First-principles data

At the HSE06 on r2SCAN geometries level, an O vacancy holding one H (charge 0; as H on metal; the missing O was bonded to 3 In; nearest metals In at 2.1 Å, In at 2.2 Å, In at 2.3 Å, Ga at 3.0 Å and Zn at 3.4 Å) in amorphous In-Ga-Zn oxide (In:Ga:Zn = 4:2:3) (remark: not checked against measurements; a learned potential made the glass; it may ionize in a larger cell; this form is never the stable one in HSE06) shows an In, Ga and H hyperfine-induced ESR width (SD of the full spectrum about its centre) of 645.3 mT, a second-moment width √M2 of the full In, Ga and H ESR hyperfine envelope omitting the nucleus with the largest share of M2 of 21.8 mT and a participation ratio (PR) of the spin density as a fraction of a roughly 170-atom cell of 0.029. At the HSE06 on r2SCAN geometries level, an O vacancy with one H 2.0 Å away (charge 0; as H on metal; the missing O was bonded to 3 In and 1 Zn; the metals nearest to the vacant site are In at 1.9 Å, Ga at 1.9 Å, In at 2.5 Å, In at 3.0 Å and Zn at 3.0 Å) in amorphous phase of In-Ga-Zn-O with 4:1:1 cation stoichiometry (remark: not checked against measurements; a learned potential made the glass; the structure isn't a minimum in HSE06; it may ionize in a larger cell; this form is never the stable one in HSE06) shows an In, Ga and H hyperfine-induced ESR width (SD of the full spectrum about its centre) of 143.1 mT, a second-moment width √M2 of the full In, Ga and H ESR hyperfine envelope omitting the nucleus with the largest share of M2 of 45.6 mT and a participation ratio (PR) of the spin density as a fraction of a roughly 170-atom cell of 0.049. According to r2SCAN, an O vacancy holding one H (charge 0; as H on metal; the missing O was bonded to 3 Ga; nearest metals Ga at 1.9 Å, Ga at 1.9 Å, Ga at 2.5 Å, Ga at 3.3 Å and Ga at 3.5 Å) in amorphous ternary oxide containing indium and gallium in a mole ratio of 1 to 5 (remark: not checked against measurements; a learned potential made the glass; this form is never the stable one in HSE06) has an In, Ga and H hyperfine-induced ESR width (SD of the full spectrum about its centre) of 95.4 mT, a second-moment width √M2 of the full In, Ga and H ESR hyperfine envelope omitting the nucleus with the largest share of M2 of 11.9 mT and a participation ratio (PR) of the spin density as a fraction of a roughly 180-atom cell of 0.032. According to r2SCAN, an O vacancy holding one H (charge 0; with one electron trapped on metals) in amorphous ternary oxide containing indium and gallium in a mole ratio of 1 to 2 (remark: not checked against measurements; a learned potential made the glass; such forms are almost never the stable ones; some sites may ionize in a larger cell; some sites have a separate and much higher structure than the next lower charge's) has a mean overall electron spin resonance rms line width due to In, Ga and H hyperfine structure across 22 sites of 279.9 mT, a SD of the complete ESR hyperfine pattern from In, Ga and H (minimum of 22 sites) of 72.3 mT, a square root of the second central moment of the full In, Ga and H EPR hyperfine pattern, maximum over 22 sites of 898.6 mT and a 1σ spread of ΔB_rms for the full ESR pattern from In, Ga and H hyperfine splittings (22 sites) of 255.8 mT. At the r2SCAN level, an O vacancy holding one H (charge 0; as H on metal; the missing O was bonded to 2 In and 2 Zn; nearest metals Zn at 1.8 Å, In at 2.1 Å, Zn at 2.5 Å, In at 2.5 Å and Zn at 3.7 Å) in amorphous In-Ga-Zn oxide (In:Ga:Zn = 3:1:1) (remark: not checked against measurements; a learned potential made the glass; it may ionize in a larger cell; this form is never the stable one in HSE06) shows an In, Ga and H hyperfine-induced ESR width (SD of the full spectrum about its centre) of 146.5 mT, a second-moment width √M2 of the full In, Ga and H ESR hyperfine envelope omitting the nucleus with the largest share of M2 of 26.5 mT and a participation ratio (PR) of the spin density as a fraction of a roughly 170-atom cell of 0.025. According to HSE06 on r2SCAN geometries, an O vacancy (charge +1) in amorphous In-Ga-Zn oxide (In:Ga:Zn = 1:3:2) (remark: not checked against measurements; a learned potential made the glass; such forms are almost never the stable ones; some sites may ionize in a larger cell) has a mean overall electron spin resonance rms line width due to In, Ga and H hyperfine structure across 36 sites of 154.9 mT, a SD of the complete ESR hyperfine pattern from In, Ga and H (minimum of 36 sites) of 35.7 mT, a square root of the second central moment of the full In, Ga and H EPR hyperfine pattern, maximum over 36 sites of 548.1 mT and a 1σ spread of ΔB_rms for the full ESR pattern from In, Ga and H hyperfine splittings (36 sites) of 146.8 mT. At the r2SCAN level, an O vacancy with one H 3.4 Å away (charge 0; as H on metal; the missing O was bonded to 2 In and 2 Ga; the metals nearest to the vacant site are In at 2.2 Å, In at 2.3 Å, Zn at 2.4 Å, In at 2.7 Å and Ga at 3.2 Å) in amorphous In-Ga-Zn oxide (In:Ga:Zn = 2:3:1) (remark: not checked against measurements; a learned potential made the glass; this form is never the stable one in HSE06) shows an In, Ga and H hyperfine-induced ESR width (SD of the full spectrum about its centre) of 307.3 mT, a second-moment width √M2 of the full In, Ga and H ESR hyperfine envelope omitting the nucleus with the largest share of M2 of 154.8 mT and a participation ratio (PR) of the spin density as a fraction of a roughly 170-atom cell of 0.064. According to LAK on r2SCAN geometries, an O vacancy (charge +1; the missing O was bonded to 3 Ga; nearest metals Ga at 1.5 Å, Ga at 1.7 Å, Ga at 3.0 Å, Ga at 3.2 Å and Ga at 3.6 Å) in amorphous ternary oxide containing gallium and zinc in a mole ratio of 5 to 1 (remark: not checked against measurements; a learned potential made the glass; this form is never the stable one in HSE06) has an In, Ga and H hyperfine-induced ESR width (SD of the full spectrum about its centre) of 51.8 mT, a second-moment width √M2 of the full In, Ga and H ESR hyperfine envelope omitting the nucleus with the largest share of M2 of 30.2 mT and a participation ratio (PR) of the spin density as a fraction of a roughly 170-atom cell of 0.048. At the LAK on r2SCAN geometries level, an O vacancy holding one H (charge 0; as H on metal; the missing O was bonded to 1 In, 1 Ga and 1 Zn; nearest metals In at 2.1 Å, Zn at 2.1 Å, Ga at 3.0 Å, Ga at 3.5 Å and Zn at 3.7 Å) in low-density amorphous InGaZnO₄ (4.75 g/cm³) (remark: not checked against measurements; a learned potential made the glass; this form is never the stable one in HSE06) shows an In, Ga and H hyperfine-induced ESR width (SD of the full spectrum about its centre) of 736.0 mT, a second-moment width √M2 of the full In, Ga and H ESR hyperfine envelope omitting the nucleus with the largest share of M2 of 6.5 mT and a participation ratio (PR) of the spin density as a fraction of a roughly 170-atom cell of 0.018. According to HSE06 on r2SCAN geometries, an O vacancy with one H 3.9 Å away (charge 0; as H on metal; the missing O was bonded to 1 In and 2 Ga; the metals nearest to the vacant site are Ga at 1.4 Å, In at 2.2 Å, In at 2.5 Å, In at 2.6 Å and In at 3.6 Å) in amorphous ternary oxide containing indium and gallium in a mole ratio of 3 to 1 (remark: not checked against measurements; a learned potential made the glass; this form is never the stable one in HSE06) has an In, Ga and H hyperfine-induced ESR width (SD of the full spectrum about its centre) of 72.8 mT, a second-moment width √M2 of the full In, Ga and H ESR hyperfine envelope omitting the nucleus with the largest share of M2 of 54.5 mT and a participation ratio (PR) of the spin density as a fraction of a roughly 180-atom cell of 0.049. According to LAK on r2SCAN geometries, an O vacancy holding one H (charge 0; with one electron trapped on metals) in amorphous ternary oxide containing gallium and zinc in a mole ratio of 1 to 2 (remark: not checked against measurements; a learned potential made the glass; such forms are almost never the stable ones; some sites may ionize in a larger cell; some sites aren't minima in HSE06) has a mean overall electron spin resonance rms line width due to In, Ga and H hyperfine structure across 24 sites of 63.7 mT, a SD of the complete ESR hyperfine pattern from In, Ga and H (minimum of 24 sites) of 1.4 mT, a square root of the second central moment of the full In, Ga and H EPR hyperfine pattern, maximum over 24 sites of 135.9 mT and a 1σ spread of ΔB_rms for the full ESR pattern from In, Ga and H hyperfine splittings (24 sites) of 47.9 mT. At the r2SCAN level, an O vacancy with one H 3.0 Å away (charge 0; as H on metal; the missing O was bonded to 3 Ga; the metals nearest to the vacant site are Ga at 1.2 Å, Ga at 1.8 Å, Ga at 2.5 Å, Ga at 3.1 Å and Ga at 3.2 Å) in amorphous Ga2O3 (remark: not checked against measurements; a learned potential made the glass; this form is never the stable one in HSE06) shows an In, Ga and H hyperfine-induced ESR width (SD of the full spectrum about its centre) of 93.3 mT, a second-moment width √M2 of the full In, Ga and H ESR hyperfine envelope omitting the nucleus with the largest share of M2 of 16.3 mT and a participation ratio (PR) of the spin density as a fraction of a roughly 180-atom cell of 0.034.